Formula & System & Functional & Remark & Thermochemical threshold at 0 K [eV] \\
\hline
gas-phase dissociative ionization e⁻ + VMe4 → VMe3⁺ (rearranged) + CH3 + 2 e⁻ & - & ωB97M-V//ωB97X-D3(BJ) & not checked against measurements; unsure, as CCSD(T) disagrees & 8.65 \\
the gas-phase dissociative electron attachment e⁻ + HfBr(NMe2)3 → Hf(NMe2)3⁻ + Br & - & ωB97M-V//ωB97X-D3(BJ) & not checked against measurements & 4.90 \\
the gas-phase dissociative electron attachment e⁻ + AlCl2(NMe2) → AlCl(NMe2)⁻ + Cl & - & ωB97M-V//ωB97X-D3(BJ) & not checked against measurements & 3.35 \\
the gas-phase dissociative electron attachment e⁻ + EtSH → C2H5⁻ + SH & parent molecule: ethanethiol & CCSD(T)//ωB97X-D3(BJ) & not checked against measurements & 3.32 \\
the gas-phase ion-pair formation e⁻ + CHF2CHF2 → CHF2CF2⁺ + H⁻ + e⁻ & parent molecule: 1,1,2,2-tetrafluoroethane & PBE0-D3(BJ)//ωB97X-D3(BJ) & not checked against measurements & 12.55 \\
gas-phase reaction e + MgF(OH) → OH⁺ + MgF + 2e & - & CCSD(T)//ωB97X-D3(BJ) & not checked against measurements & 17.63 \\
gas-phase dissociative electron attachment e⁻ + Sn(CH2SiMe3)Cl3 → Sn(CH2SiMe3)Cl2 + Cl⁻ & - & r2SCAN-D4//ωB97X-D3(BJ) & not checked against measurements & 0.10 \\
O⁻ production by DEA to gas-phase HNO$_3$ with HONO as the neutral fragment & parent molecule: nitric acid & r2SCAN-D4//ωB97X-D3(BJ) & not checked against measurements & 2.01 \\
gas-phase dissociative electron attachment e⁻ + C2F5CH=CH2 → CH2CHCF2⁻ + CF3 & parent molecule: 3,3,4,4,4-pentafluoro-1-butene & ωB97M-V//ωB97X-D3(BJ) & not checked against measurements & 2.94 \\
gas-phase ion-pair formation e⁻ + HfCp2(OH)2 → HfCp2(OH)⁺ + OH⁻ + e⁻ & - & B2GP-PLYP-D3(BJ)//ωB97X-D3(BJ) & not checked against measurements & 8.59 \\
gas-phase dissociative ionization e⁻ + NiH(acac) → Ni(acac)⁺ + H + 2 e⁻ & acac: acetylacetonato & r2SCAN-D4//ωB97X-D3(BJ) & not checked against measurements & 9.63 \\
F⁺ fragment ion production via e⁻ + WSF → WS + F⁺ + 2e⁻ in the gas phase & - & CCSD(T)//ωB97X-D3(BJ) & not checked against measurements; a ground state's spin is unsure & 23.21 \\
the gas-phase ion-pair formation e⁻ + BH2(NMe2) → BH(NMe2)⁺ + H⁻ + e⁻ & - & ωB97M-V//ωB97X-D3(BJ) & not checked against measurements & 10.06 \\
gas-phase dissociative electron attachment e⁻ + CuCl(CNMe) → CuCl⁻ + CNMe & CNMe: methyl isocyanide & B2GP-PLYP-D3(BJ)//ωB97X-D3(BJ) & not checked against measurements & 1.10 \\
gas-phase ion-pair dissociation e⁻ + ZrF$_2$Cl$_2$ → ZrF$_2$Cl⁺ + Cl⁻ + e⁻ & - & r2SCAN-D4//ωB97X-D3(BJ) & not checked against measurements & 9.33 \\
gas-phase dissociative ionization e⁻ + NMe3 → NMe2 + CH3⁺ + 2 e⁻ & parent molecule: trimethylamine & r2SCAN-D4//ωB97X-D3(BJ) & - & 13.05 \\